First-principles data

Formula; Space group; System; Method; Valence band maximum below the vacuum level [eV]
Sr₃NiScO₆; #15; (11-1) slab, terminated by 2 Sr, with O beneath, from the bulk band edges; HSE06; 3.75
BaCuScS₃; #63; (011) slab, Cu-terminated, with 2 S beneath, from the bulk band edges; r²SCAN; 5.12
BaUSi2O8; Cmcm; (010) surface, ending in O over Ba, from the bulk band edges; HSE06; 7.74
pyrochlore indium digermanate; -; (110) slab, terminated by half a plane of O, with half a plane of InGe, half a plane of O and InGeO₃ beneath, from the bulk band edges; HSE06; 7.87
zirconium triselenide; #11; (10-1) slab, Se-terminated, with 2 Se beneath, from the bulk band edges; r2SCAN+rVV10; 5.35
magnesium telluride; #136; (001) slab, MgTe-terminated, with MgTe beneath, from the bulk band edges; HSE06; 6.08
B-type AlP3O9; P21/c; (100) surface, ending in 2 O over Al, from the bulk band edges; r²SCAN; 8.32
MgHg4Te5; I-4m2; (001) surface, ending in half a plane of Hg over Te, Hg, Te, Hg, Te and Mg, from the bulk band edges; r2SCAN+rVV10; 5.00
Zn₃MoN₄; #31; (110) slab, Zn-terminated, with N and Zn beneath, from the bulk band edges; HSE06; 6.02
Mg3Ta6O11; P-3m1; (0001) surface, ending in half a plane of Mg over Mg and 3 O, from the bulk band edges; HSE06; 3.43
Ag₃CuO₂; #166; (02-21) slab, O-terminated, with Ag₃Cu beneath, from the bulk band edges; r²SCAN; 5.23
alpha-bismuth orthotantalate; -; (010) slab, terminated by half a plane of Bi, with O beneath, from the bulk band edges; r²SCAN; 5.25
BeSnSb₂; #122; (101) slab, Sb-terminated, with Be beneath, from the bulk band edges; HSE06; 4.92
CuNbO₃; #14; (100) slab, O-terminated, with CuNbO beneath, from the bulk band edges; r²SCAN; 5.32
ordered Hg₀.₅Cd₀.₅Te; #156; (10-12) slab, terminated by half a plane of Cd, with Te beneath, from the bulk band edges; HSE06; 5.70
CaScS2F; P4/nmm; (001) surface, ending in S over Sc, from the bulk band edges; r²SCAN; 5.54